Relaxed structures from a DFT study of Cr on Ga's site at the threading edge (a-type) dislocation in GaN (P63mc)

They can include metastable forms and reference structures, such as a clean host or a free molecule. Learned potentials proposed many of the starting structures, and made any amorphous part.

The defect in the dipole's cell (CrGa339N340, net moment 3 μB), relaxed in r2SCAN:
680
Lattice="27.1075 0 -0.0001 1.6682 27.6389 -0.0003 0 0 10.3674" pbc="T T T"
Ga 19.477 0.185 0.004
Ga 22.833 0.222 0.002
Ga 16.115 0.284 0.004
Ga 26.234 0.378 0.001
Ga 12.711 0.487 0.003
Ga 2.536 0.554 0
Ga 5.938 0.697 0.001
Ga 9.309 0.672 0.001
Ga 17.838 2.934 0
Ga 21.151 2.903 -0.001
Ga 14.496 3.06 -0.001
Ga 7.63 3.459 0
Ga 19.662 16.681 0.001
Ga 13.754 17.237 0
Ga 10.707 17.378 -0.001
Ga 18.453 19.757 0.006
Ga 15.438 19.965 0.003
Ga 12.34 20.104 0.001
Ga 9.195 20.174 -0.001
Ga 17.535 22.575 0.007
Ga 14.175 22.77 0.001
Ga 10.884 22.882 0
Ga 19.425 25.13 0.014
Ga 22.839 25.094 0.012
Ga 26.28 25.279 0.003
Ga 15.996 25.351 0.006
Ga 2.576 25.458 0
Ga 12.613 25.538 0.002
Ga 5.943 25.59 -0.001
Ga 9.276 25.622 0.001
Ga 21.176 19.188 0.111
Ga 21.092 22.331 0.064
N 18.027 8.429 1.947
N 21.158 8.382 1.946
N 24.295 8.43 1.945
N 14.933 8.566 1.946
N 27.401 8.57 1.943
N 3.318 8.794 1.934
N 11.916 8.78 1.938
N 6.136 9.192 1.886
N 9.098 9.177 1.889
N 19.628 11.181 1.937
N 22.694 11.176 1.935
N 16.59 11.312 1.94
N 25.74 11.303 1.936
N 1.627 11.53 1.935
N 13.601 11.532 1.939
N 4.562 11.826 1.92
N 10.67 11.819 1.923
N 7.62 11.941 1.917
N 21.162 13.928 1.924
N 18.148 14.043 1.932
N 24.181 14.021 1.926
N 15.179 14.291 1.938
N 27.154 14.273 1.933
N 3.024 14.519 1.932
N 12.205 14.524 1.935
N 6.074 14.657 1.931
N 9.161 14.658 1.932
N 19.679 16.731 1.917
N 22.654 16.703 1.892
N 16.755 17.045 1.937
N 25.579 17.009 1.928
N 1.463 17.238 1.935
N 13.762 17.257 1.941
N 4.519 17.382 1.938
N 7.616 17.432 1.939
N 10.712 17.39 1.941
N 21.183 19.466 1.896
N 23.923 19.738 1.895
N 18.419 19.782 1.931
N 26.909 19.945 1.933
N 15.419 19.978 1.943
N 2.891 20.085 1.941
N 12.332 20.109 1.946
N 6.036 20.165 1.945
N 9.193 20.174 1.946
N 24.762 22.506 1.949
N 19.477 0.16 1.971
N 22.83 0.192 1.969
N 16.119 0.255 1.972
N 26.233 0.343 1.964
N 2.534 0.52 1.965
N 12.714 0.456 1.969
N 5.937 0.674 1.971
N 9.309 0.651 1.972
N 17.839 2.914 1.964
N 21.149 2.883 1.962
N 24.477 2.942 1.962
N 14.497 3.034 1.966
N 0.745 3.083 1.962
N 11.092 3.239 1.97
N 4.164 3.273 1.967
N 7.63 3.449 1.982
N 19.527 5.624 1.957
N 22.783 5.629 1.956
N 16.265 5.698 1.959
N 26.062 5.713 1.957
N 2.282 5.875 1.961
N 12.963 5.851 1.964
N 5.7 6.148 1.972
N 9.558 6.125 1.974
N 21.103 22.3 2.011
N 17.521 22.554 1.963
N 28.136 22.699 1.952
N 4.336 22.834 1.954
N 14.167 22.754 1.96
N 7.613 22.895 1.955
N 10.881 22.869 1.957
N 19.426 25.102 1.985
N 22.839 25.063 1.984
N 26.283 25.246 1.966
N 15.995 25.323 1.97
N 2.577 25.427 1.961
N 12.613 25.515 1.966
N 5.942 25.566 1.962
N 9.275 25.602 1.964
Ga 19.487 2.011 2.594
Ga 22.821 2.041 2.593
Ga 16.146 2.105 2.594
Ga 26.194 2.18 2.593
Ga 12.756 2.301 2.596
Ga 2.491 2.359 2.595
Ga 5.923 2.533 2.598
Ga 9.331 2.511 2.599
Ga 21.155 4.726 2.591
Ga 17.879 4.757 2.592
Ga 24.44 4.782 2.59
Ga 0.657 4.917 2.59
Ga 14.579 4.876 2.592
Ga 4.051 5.11 2.595
Ga 11.202 5.08 2.597
Ga 7.638 5.314 2.635
Ga 16.433 7.537 2.593
Ga 19.577 7.464 2.591
Ga 22.74 7.468 2.59
Ga 25.896 7.55 2.59
Ga 1.899 7.697 2.591
Ga 13.334 7.678 2.594
Ga 4.913 7.908 2.591
Ga 10.322 7.892 2.593
Ga 21.16 10.215 2.589
Ga 18.071 10.265 2.591
Ga 24.253 10.264 2.589
Ga 15.025 10.407 2.591
Ga 27.309 10.408 2.588
Ga 3.199 10.633 2.585
Ga 12.034 10.624 2.587
Ga 6.116 10.981 2.584
Ga 9.117 10.971 2.586
Ga 19.626 13.004 2.587
Ga 22.695 12.997 2.584
Ga 16.595 13.146 2.589
Ga 25.736 13.133 2.585
Ga 1.612 13.372 2.583
Ga 13.618 13.378 2.587
Ga 4.583 13.637 2.587
Ga 10.649 13.632 2.589
Ga 7.618 13.74 2.587
Ga 21.161 15.734 2.575
Ga 24.195 15.838 2.577
Ga 18.134 15.864 2.588
Ga 15.191 16.137 2.588
Ga 27.146 16.114 2.582
Ga 3.029 16.346 2.587
Ga 12.2 16.353 2.59
Ga 6.079 16.476 2.588
Ga 9.154 16.477 2.59
Ga 19.721 18.543 2.58
Ga 22.626 18.504 2.559
Ga 16.852 18.89 2.592
Ga 25.484 18.85 2.573
Ga 1.387 19.073 2.586
Ga 13.836 19.093 2.591
Ga 4.484 19.211 2.587
Ga 10.746 19.22 2.59
Ga 7.616 19.26 2.589
Ga 23.155 21.448 2.582
Ga 19.151 21.515 2.582
Ga 26.523 21.747 2.577
Ga 15.773 21.788 2.583
Ga 2.722 21.909 2.582
Ga 12.488 21.936 2.587
Ga 5.989 21.996 2.586
Ga 9.238 22.006 2.588
Ga 21.125 24.155 2.611
Ga 24.612 24.328 2.593
Ga 17.654 24.383 2.596
Ga 28.029 24.524 2.588
Ga 14.258 24.588 2.592
Ga 4.289 24.667 2.588
Ga 7.615 24.732 2.59
Ga 10.924 24.706 2.591
Ga 22.824 26.926 2.597
Ga 19.451 26.963 2.597
Ga 26.232 27.083 2.593
Ga 16.043 27.165 2.595
Ga 2.534 27.261 2.592
Ga 5.93 27.41 2.592
Ga 9.286 27.45 2.593
Ga 12.644 27.361 2.594
Ga 7.612 8.457 2.716
N 21.155 4.74 4.549
N 24.438 4.8 4.548
N 0.65 4.94 4.549
N 16.441 7.532 4.538
N 19.58 7.464 4.539
N 22.739 7.47 4.538
N 25.888 7.548 4.535
N 1.88 7.687 4.53
N 13.354 7.665 4.534
N 4.876 7.883 4.52
N 10.357 7.865 4.523
N 7.611 8.161 4.508
N 21.159 10.207 4.531
N 18.067 10.253 4.532
N 24.257 10.254 4.53
N 15.019 10.389 4.533
N 27.315 10.392 4.529
N 3.207 10.613 4.525
N 12.025 10.602 4.529
N 6.131 10.939 4.502
N 9.102 10.927 4.505
N 19.62 12.99 4.524
N 22.7 12.984 4.521
N 16.583 13.127 4.528
N 25.748 13.116 4.524
N 1.628 13.349 4.526
N 13.603 13.354 4.531
N 4.599 13.613 4.52
N 10.634 13.608 4.522
N 7.618 13.719 4.517
N 21.16 15.715 4.505
N 18.129 15.847 4.52
N 24.201 15.822 4.51
N 15.182 16.112 4.532
N 27.158 16.088 4.524
N 3.041 16.327 4.527
N 12.19 16.333 4.531
N 6.084 16.462 4.528
N 9.15 16.463 4.529
N 19.717 18.519 4.497
N 22.636 18.479 4.468
N 25.499 18.814 4.515
N 16.851 18.863 4.535
N 1.391 19.056 4.533
N 13.836 19.076 4.539
N 4.486 19.203 4.536
N 10.745 19.211 4.539
N 7.617 19.255 4.537
N 23.288 21.462 4.528
N 26.551 21.757 4.547
N 2.728 21.919 4.546
N 12.485 21.943 4.55
N 5.991 22.005 4.546
N 9.238 22.013 4.547
N 19.487 2.029 4.559
N 16.145 2.127 4.559
N 22.822 2.062 4.556
N 26.195 2.213 4.554
N 12.753 2.333 4.561
N 2.492 2.393 4.558
N 9.328 2.535 4.569
N 5.924 2.558 4.568
N 17.882 4.771 4.551
N 14.584 4.893 4.553
N 4.046 5.136 4.559
N 11.206 5.105 4.561
N 7.635 5.327 4.593
N 19.039 21.55 4.552
N 15.751 21.797 4.554
N 21.114 24.125 4.593
N 17.641 24.42 4.566
N 24.62 24.365 4.561
N 14.254 24.614 4.558
N 28.032 24.556 4.553
N 4.292 24.693 4.552
N 10.922 24.726 4.555
N 7.616 24.752 4.553
N 22.821 26.936 4.568
N 19.45 26.978 4.568
N 26.236 27.12 4.557
N 16.037 27.201 4.561
N 2.538 27.297 4.555
N 5.933 27.439 4.558
N 12.639 27.39 4.561
N 9.285 27.474 4.56
Ga 23.919 19.718 5.137
Ga 19.477 0.176 5.187
Ga 22.83 0.214 5.185
Ga 16.116 0.279 5.187
Ga 26.235 0.379 5.184
Ga 12.71 0.489 5.186
Ga 2.537 0.555 5.184
Ga 5.938 0.697 5.184
Ga 9.308 0.674 5.185
Ga 17.839 2.932 5.183
Ga 21.15 2.901 5.183
Ga 24.477 2.965 5.181
Ga 0.745 3.114 5.181
Ga 14.497 3.059 5.183
Ga 4.164 3.307 5.181
Ga 11.091 3.271 5.182
Ga 7.63 3.46 5.184
Ga 19.529 5.632 5.18
Ga 22.782 5.638 5.179
Ga 16.27 5.705 5.179
Ga 26.058 5.724 5.176
Ga 2.275 5.887 5.172
Ga 12.97 5.859 5.174
Ga 9.555 6.15 5.171
Ga 5.702 6.176 5.169
Ga 18.028 8.422 5.181
Ga 21.158 8.378 5.18
Ga 24.294 8.424 5.179
Ga 14.937 8.55 5.182
Ga 27.397 8.557 5.179
Ga 3.31 8.772 5.178
Ga 11.924 8.757 5.181
Ga 6.167 9.136 5.157
Ga 9.066 9.12 5.159
Ga 19.624 11.169 5.18
Ga 22.697 11.164 5.179
Ga 16.581 11.296 5.181
Ga 25.748 11.287 5.178
Ga 1.638 11.507 5.176
Ga 13.591 11.508 5.179
Ga 4.582 11.797 5.173
Ga 10.65 11.789 5.175
Ga 7.619 11.916 5.172
Ga 21.161 13.915 5.173
Ga 18.139 14.029 5.178
Ga 24.189 14.009 5.173
Ga 27.17 14.249 5.175
Ga 15.164 14.267 5.179
Ga 3.041 14.497 5.177
Ga 12.188 14.5 5.18
Ga 6.081 14.642 5.178
Ga 9.154 14.642 5.179
Ga 19.686 16.731 5.17
Ga 22.646 16.707 5.154
Ga 16.748 17.021 5.18
Ga 25.588 16.984 5.168
Ga 1.471 17.219 5.178
Ga 13.755 17.236 5.183
Ga 4.524 17.37 5.181
Ga 7.617 17.424 5.181
Ga 10.707 17.377 5.183
Ga 21.198 19.507 5.154
Ga 18.44 19.76 5.176
Ga 26.898 19.934 5.175
Ga 15.43 19.966 5.185
Ga 2.888 20.083 5.181
Ga 12.336 20.104 5.185
Ga 6.035 20.167 5.182
Ga 9.195 20.174 5.183
Ga 21.003 22.207 5.224
Ga 24.789 22.524 5.176
Ga 17.484 22.58 5.188
Ga 28.143 22.721 5.179
Ga 14.159 22.772 5.184
Ga 4.338 22.853 5.181
Ga 7.614 22.91 5.182
Ga 10.88 22.883 5.184
Ga 19.424 25.109 5.193
Ga 22.833 25.06 5.191
Ga 26.284 25.281 5.185
Ga 15.99 25.357 5.189
Ga 2.578 25.46 5.183
Ga 12.61 25.541 5.185
Ga 5.944 25.591 5.183
Ga 9.275 25.623 5.184
N 26.231 0.341 7.148
N 2.534 0.519 7.149
N 17.839 2.913 7.148
N 21.149 2.882 7.146
N 24.477 2.941 7.145
N 14.497 3.034 7.149
N 0.745 3.082 7.146
N 19.527 5.623 7.14
N 22.783 5.629 7.139
N 16.265 5.697 7.143
N 26.062 5.713 7.14
N 2.282 5.875 7.144
N 12.963 5.851 7.147
N 18.027 8.429 7.13
N 21.158 8.382 7.129
N 24.294 8.43 7.128
N 14.933 8.565 7.13
N 27.401 8.57 7.127
N 3.318 8.794 7.118
N 11.916 8.78 7.122
N 6.136 9.192 7.069
N 9.098 9.177 7.072
N 19.629 11.18 7.12
N 22.694 11.176 7.119
N 16.589 11.311 7.123
N 25.738 11.305 7.119
N 1.627 11.53 7.119
N 13.601 11.533 7.123
N 4.562 11.826 7.104
N 10.67 11.819 7.107
N 7.619 11.941 7.1
N 21.164 13.927 7.105
N 18.147 14.038 7.113
N 24.176 14.027 7.107
N 15.181 14.293 7.123
N 27.152 14.274 7.117
N 3.022 14.52 7.115
N 12.205 14.525 7.119
N 6.074 14.658 7.114
N 9.161 14.659 7.116
N 19.677 16.713 7.092
N 22.647 16.724 7.091
N 16.76 17.048 7.123
N 25.574 17.007 7.11
N 1.459 17.239 7.119
N 13.764 17.258 7.124
N 4.517 17.382 7.121
N 7.616 17.432 7.123
N 10.713 17.39 7.124
N 21.244 19.363 7.07
N 23.876 19.73 7.104
N 18.471 19.777 7.119
N 26.879 19.938 7.118
N 15.436 19.977 7.127
N 2.881 20.084 7.126
N 12.338 20.108 7.131
N 6.033 20.165 7.129
N 9.194 20.174 7.131
N 24.743 22.493 7.15
N 28.129 22.694 7.14
N 4.333 22.833 7.139
N 14.168 22.753 7.146
N 7.612 22.894 7.14
N 10.881 22.868 7.142
N 26.28 25.242 7.149
N 2.575 25.425 7.145
N 12.613 25.515 7.15
N 5.942 25.566 7.146
N 9.275 25.601 7.148
N 19.477 0.158 7.155
N 22.829 0.19 7.152
N 16.119 0.253 7.155
N 12.714 0.455 7.153
N 5.937 0.674 7.155
N 9.31 0.65 7.156
N 11.093 3.239 7.154
N 4.164 3.272 7.151
N 7.63 3.449 7.166
N 5.699 6.148 7.156
N 9.558 6.125 7.158
N 21.095 22.278 7.206
N 17.526 22.547 7.159
N 19.428 25.096 7.165
N 22.835 25.057 7.163
N 15.996 25.321 7.154
Cr 22.604 18.515 7.698
Ga 19.487 2.011 7.777
Ga 22.821 2.04 7.775
Ga 16.146 2.104 7.777
Ga 26.193 2.179 7.776
Ga 12.757 2.301 7.78
Ga 2.491 2.358 7.778
Ga 5.922 2.533 7.782
Ga 9.331 2.511 7.783
Ga 21.155 4.726 7.775
Ga 17.879 4.757 7.775
Ga 24.44 4.782 7.774
Ga 0.656 4.917 7.774
Ga 14.579 4.876 7.775
Ga 4.051 5.109 7.779
Ga 11.202 5.08 7.78
Ga 7.638 5.314 7.819
Ga 16.433 7.537 7.776
Ga 19.577 7.463 7.775
Ga 22.74 7.468 7.774
Ga 25.896 7.55 7.774
Ga 1.899 7.697 7.775
Ga 13.334 7.678 7.777
Ga 4.912 7.908 7.775
Ga 10.322 7.892 7.777
Ga 21.16 10.214 7.773
Ga 18.071 10.264 7.774
Ga 24.253 10.263 7.772
Ga 15.025 10.406 7.775
Ga 27.308 10.409 7.772
Ga 3.198 10.634 7.769
Ga 12.034 10.625 7.771
Ga 6.116 10.981 7.768
Ga 9.117 10.971 7.769
Ga 19.625 13.002 7.769
Ga 22.695 12.996 7.768
Ga 16.594 13.144 7.771
Ga 25.734 13.135 7.767
Ga 1.611 13.373 7.768
Ga 13.619 13.379 7.771
Ga 4.583 13.637 7.77
Ga 10.649 13.633 7.772
Ga 7.618 13.741 7.771
Ga 21.153 15.725 7.76
Ga 24.196 15.837 7.76
Ga 18.13 15.854 7.765
Ga 15.193 16.14 7.772
Ga 27.145 16.114 7.766
Ga 3.027 16.347 7.77
Ga 12.202 16.354 7.774
Ga 6.078 16.477 7.772
Ga 9.155 16.478 7.773
Ga 19.726 18.499 7.755
Ga 25.467 18.836 7.771
Ga 16.872 18.894 7.772
Ga 1.373 19.073 7.768
Ga 13.846 19.093 7.774
Ga 4.478 19.211 7.771
Ga 10.749 19.22 7.774
Ga 7.615 19.26 7.772
Ga 19.163 21.524 7.782
Ga 23.082 21.489 7.762
Ga 26.51 21.744 7.764
Ga 15.776 21.789 7.772
Ga 2.717 21.908 7.768
Ga 12.49 21.936 7.773
Ga 5.988 21.995 7.771
Ga 9.238 22.005 7.772
Ga 21.123 24.157 7.776
Ga 24.608 24.327 7.772
Ga 17.656 24.381 7.778
Ga 28.026 24.521 7.772
Ga 14.259 24.587 7.776
Ga 4.288 24.666 7.772
Ga 7.614 24.731 7.774
Ga 10.924 24.705 7.775
Ga 22.823 26.925 7.776
Ga 19.451 26.961 7.778
Ga 26.231 27.081 7.776
Ga 16.044 27.164 7.779
Ga 2.533 27.259 7.776
Ga 5.93 27.409 7.776
Ga 9.286 27.449 7.777
Ga 12.644 27.361 7.778
Ga 7.612 8.457 7.899
N 22.639 18.454 9.598
N 19.487 2.035 9.742
N 16.144 2.13 9.742
N 22.824 2.067 9.739
N 26.195 2.212 9.737
N 12.754 2.331 9.745
N 2.492 2.392 9.742
N 21.156 4.742 9.733
N 17.881 4.772 9.734
N 24.439 4.801 9.731
N 0.651 4.94 9.733
N 14.584 4.894 9.736
N 4.046 5.136 9.742
N 11.206 5.104 9.745
N 16.44 7.532 9.722
N 19.579 7.464 9.722
N 22.739 7.47 9.721
N 25.888 7.549 9.719
N 1.88 7.687 9.713
N 13.353 7.665 9.717
N 4.876 7.883 9.704
N 10.356 7.864 9.707
N 7.611 8.161 9.692
N 21.159 10.206 9.715
N 18.066 10.252 9.716
N 24.258 10.253 9.713
N 15.017 10.387 9.716
N 27.316 10.391 9.712
N 3.207 10.614 9.709
N 12.025 10.603 9.712
N 6.131 10.939 9.686
N 9.102 10.927 9.688
N 19.618 12.985 9.706
N 22.701 12.981 9.704
N 16.577 13.122 9.711
N 25.752 13.113 9.705
N 1.627 13.351 9.71
N 13.602 13.354 9.714
N 4.598 13.614 9.703
N 10.633 13.608 9.706
N 7.617 13.719 9.7
N 21.155 15.703 9.687
N 18.112 15.83 9.699
N 24.214 15.809 9.689
N 15.18 16.114 9.715
N 27.153 16.095 9.708
N 3.038 16.329 9.711
N 12.19 16.334 9.715
N 6.083 16.463 9.711
N 9.15 16.464 9.713
N 19.682 18.476 9.663
N 25.464 18.831 9.704
N 16.863 18.869 9.713
N 1.376 19.06 9.715
N 13.842 19.078 9.722
N 4.48 19.204 9.719
N 10.747 19.212 9.722
N 7.616 19.256 9.721
N 23.093 21.491 9.74
N 15.786 21.794 9.741
N 26.504 21.756 9.732
N 2.713 21.919 9.731
N 12.495 21.943 9.735
N 5.987 22.005 9.73
N 9.24 22.014 9.731
N 17.658 24.413 9.747
N 24.606 24.367 9.741
N 14.26 24.611 9.742
N 28.026 24.553 9.736
N 4.289 24.691 9.736
N 10.924 24.724 9.738
N 7.616 24.751 9.736
N 19.449 26.99 9.75
N 22.825 26.955 9.748
N 26.234 27.118 9.741
N 16.04 27.196 9.745
N 2.536 27.295 9.739
N 5.933 27.437 9.742
N 12.64 27.388 9.745
N 9.286 27.473 9.744
N 9.328 2.534 9.753
N 5.924 2.557 9.752
N 7.635 5.326 9.777
N 19.179 21.531 9.761
N 21.126 24.187 9.761
Ga 6.166 9.136 10.34
Ga 9.065 9.12 10.342
Ga 22.661 16.66 10.343
Ga 23.873 19.734 10.34
Ga 24.479 2.967 10.365
Ga 0.745 3.113 10.365
Ga 4.164 3.307 10.365
Ga 11.091 3.27 10.366
Ga 19.529 5.632 10.364
Ga 22.783 5.639 10.363
Ga 16.27 5.705 10.362
Ga 26.059 5.725 10.36
Ga 2.275 5.887 10.355
Ga 12.969 5.859 10.358
Ga 9.555 6.149 10.354
Ga 5.702 6.176 10.353
Ga 18.028 8.421 10.365
Ga 21.158 8.377 10.364
Ga 24.294 8.423 10.363
Ga 14.936 8.55 10.366
Ga 27.398 8.557 10.363
Ga 3.31 8.773 10.361
Ga 11.924 8.757 10.364
Ga 19.623 11.165 10.364
Ga 22.698 11.161 10.363
Ga 16.579 11.292 10.365
Ga 25.75 11.285 10.362
Ga 1.638 11.508 10.36
Ga 13.59 11.508 10.363
Ga 4.582 11.798 10.357
Ga 10.65 11.79 10.358
Ga 7.619 11.916 10.356
Ga 21.16 13.902 10.362
Ga 18.132 14.015 10.365
Ga 24.194 13.998 10.361
Ga 15.163 14.267 10.363
Ga 27.169 14.252 10.358
Ga 3.041 14.498 10.361
Ga 12.187 14.501 10.364
Ga 6.081 14.642 10.361
Ga 9.153 14.643 10.363
Ga 16.745 17.023 10.364
Ga 25.584 16.992 10.359
Ga 1.469 17.221 10.363
Ga 4.523 17.371 10.364
Ga 7.616 17.424 10.365
Ga 26.881 19.935 10.363
Ga 2.88 20.083 10.364
Ga 6.033 20.167 10.365
Ga 24.737 22.53 10.361
Ga 28.123 22.719 10.363
Ga 4.331 22.851 10.365
Ga 7.613 22.909 10.366
